Computed values

alpha-Ta₂C (P3̄m1, no. 164), lead-for-tantalum substitution, 1 in 18
functional: r2SCAN meta-GGA
a: 3.119 angstrom
lattice parameter c: 4.992 angstrom
average distance from the dopant site to its 3 nearest neighbors: 2.511 angstrom
ΔV_atom/V_atom: 1.593 %

HfTiS₂Se₂, zirconium-for-hafnium substitution in a sheet, 1 in 6
functional: r2SCAN meta-GGA
a: 3.613 angstrom
b-axis lattice constant: 6.255 angstrom
distance between the outermost atomic planes: 3.001 angstrom
average distance from the dopant site to its 6 nearest neighbors: 2.613 angstrom
per-atom area change ΔA/A_0: 0.193 %

La₂CuO₄ (Cmce, no. 64), indium-for-copper substitution, 1 in 4
functional: r2SCAN meta-GGA
a: 5.488 angstrom
b-axis lattice constant: 12.92 angstrom
lattice parameter c: 5.705 angstrom
average distance from the dopant site to its 4 nearest neighbors: 2.082 angstrom
ΔV_atom/V_atom: 6.174 %

InGa₃Se₄Te₂ (Cm, no. 8), sulfur-for-tellurium substitution (next to 3 Ga), 16.7% S
functional: HSE06 hybrid DFT
a: 13.25 angstrom
b-axis lattice constant: 4.020 angstrom
lattice parameter c: 11.87 angstrom
average distance from the dopant site to its 3 nearest neighbors: 2.360 angstrom
ΔV_atom/V_atom: -2.074 %

In5Ga3Se8 (P3m1), Al substituting for In (site 5 of 5), 1 in 15
functional: r2SCAN+D3(BJ)
a: 3.905 angstrom
lattice parameter c: 33.22 angstrom
average distance from the dopant site to its 4 nearest neighbors: 2.486 angstrom
ΔV_atom/V_atom: -0.669 %

double perovskite Ba₂EuNbO₆ (I4/m, no. 87)
functional: DFT (PBEsol)
a: 5.946 angstrom
lattice parameter c: 8.553 angstrom

1T-VS₂ (P3̄m1, no. 164)
functional: rVV10
a: 3.245 angstrom
lattice parameter c: 5.809 angstrom
measured: a = 3.22, c = 5.75 Å

BeAg2SiTe4 (I-4), Au substituting for Ag (site 1 of 2), 1 in 16
functional: r2SCAN meta-GGA
a: 6.252 angstrom
lattice parameter c: 11.47 angstrom
average distance from the dopant site to its 4 nearest neighbors: 2.742 angstrom
ΔV_atom/V_atom: -0.131 %

Mg₂Pb₂SnS₅ (R3m, no. 160), selenium-for-sulfur substitution (site 1 of 5), 1 in 15
functional: r2SCAN meta-GGA
a: 3.978 angstrom
lattice parameter c: 49.97 angstrom
average distance from the dopant site to its 6 nearest neighbors: 2.894 angstrom
ΔV_atom/V_atom: 0.874 %

Hf₂TaNbGe₂ (Immm, no. 71)
functional: r2SCAN meta-GGA
a: 3.827 angstrom
b-axis lattice constant: 3.875 angstrom
lattice parameter c: 14.75 angstrom

inverse spinel Co₂TiO₄ (Imma, no. 74), zirconium-for-titanium substitution, 1 in 4
functional: r2SCAN meta-GGA
remark: not the ground state
a: 5.908 angstrom
b-axis lattice constant: 6.048 angstrom
lattice parameter c: 8.540 angstrom
average distance from the dopant site to its 6 nearest neighbors: 2.092 angstrom
ΔV_atom/V_atom: 2.397 %

Ta₆MnAl₆ (R3̄m, no. 166), niobium-for-tantalum substitution (14-fold site), 1 in 24
functional: r2SCAN meta-GGA
remark: not the ground state
a: 5.121 angstrom
lattice parameter c: 27.35 angstrom
mean separation between the doped site and its nearest neighbour (NN): 2.453 angstrom
ΔV_atom/V_atom: 0.029 %

SnSi₇C₂ (Cm, no. 8)
functional: r2SCAN meta-GGA
a: 6.313 angstrom
b-axis lattice constant: 3.645 angstrom
lattice parameter c: 15.18 angstrom
crystal density: 3.258 g cm⁻³
average nearest-neighbor distance: 2.175 angstrom
average distance between Sn and its 4 nearest neighbours: 2.221 angstrom

In2CrMnO6 (P1), S substituting for O (site 4 of 6), 1 in 18
functional: r2SCAN meta-GGA
a: 5.257 angstrom
b-axis lattice constant: 5.392 angstrom
lattice parameter c: 5.520 angstrom
average distance from the dopant site to its 4 nearest neighbors: 2.362 angstrom
ΔV_atom/V_atom: 3.660 %

LaAuPb (Cmc21)
functional: DFT (PBEsol)
a: 4.845 angstrom
b-axis lattice constant: 8.391 angstrom
lattice parameter c: 7.764 angstrom

Ga₃AlAs₂Sb₂ (C2, no. 5)
functional: r2SCAN meta-GGA
a: 13.16 angstrom
b-axis lattice constant: 5.917 angstrom
lattice parameter c: 5.915 angstrom

Zr₄CoP (P4/mcc, no. 124), rhodium-for-cobalt substitution, 1 in 4
functional: r2SCAN meta-GGA
a: 6.408 angstrom
lattice parameter c: 5.471 angstrom
average distance from the dopant site to its 10 nearest neighbors: 2.763 angstrom
ΔV_atom/V_atom: 0.988 %

Ca₂Zn₄AlGe₃ (P4̄m2, no. 115), gallium-for-germanium substitution (5-fold site), 1 in 12
functional: r2SCAN meta-GGA
a: 4.159 angstrom
lattice parameter c: 10.90 angstrom
average distance from the dopant site to its 5 nearest neighbors: 2.502 angstrom
ΔV_atom/V_atom: -0.166 %

Ta₄TiC₅ (R3̄m, no. 166), boron-for-carbon substitution (site 2 of 3), 1 in 20
functional: r2SCAN meta-GGA
a: 3.145 angstrom
lattice parameter c: 38.43 angstrom
average distance from the dopant site to its 6 nearest neighbors: 2.242 angstrom
ΔV_atom/V_atom: 0.407 %

HgZnS₂ (Cm, no. 8)
functional: HSE06 hybrid DFT
a: 13.26 angstrom
b-axis lattice constant: 3.987 angstrom
lattice parameter c: 6.976 angstrom
crystal density: 6.028 g cm⁻³
average nearest-neighbor distance: 2.403 angstrom
angle β between the conventional lattice vectors a and c: 99.62 deg

HfCuSn (P31m, no. 157)
functional: r2SCAN meta-GGA
a: 6.481 angstrom
lattice parameter c: 4.567 angstrom

NiAsS (Pca21)
functional: r2SCAN meta-GGA
a: 5.677 angstrom
b-axis lattice constant: 5.677 angstrom
lattice parameter c: 5.666 angstrom
crystal density: 6.026 g cm⁻³
average nearest-neighbor distance: 2.312 angstrom
minimum nearest-neighbour distance: 2.304 angstrom
measured: NiAsS (gersdorffite, P213): density = 5.98 g/cm³

Sc₄PdGa₃ (Pmm2, no. 25)
functional: r2SCAN meta-GGA
a: 3.527 angstrom
b-axis lattice constant: 4.189 angstrom
lattice parameter c: 10.47 angstrom

Y₃Zn₂Ga₄ (C2/m, no. 12), indium-for-gallium substitution (next to 2 Ga and 1 Zn), 1 in 12
functional: r2SCAN meta-GGA
a: 10.68 angstrom
b-axis lattice constant: 4.346 angstrom
lattice parameter c: 8.400 angstrom
average distance from the dopant site to its 3 nearest neighbors: 2.630 angstrom
ΔV_atom/V_atom: 1.485 %